First-principles data

## ordered Hf2Zr0.5Ti0.5N2O3 [Cm]
PBEsol+U results
remark: doubtful: it includes the strain energy of another functional's geometry
mixing energy relative to Hf2TiN2O3 and Hf2ZrN2O3 in the Amm2 structure: 2.884 meV/atom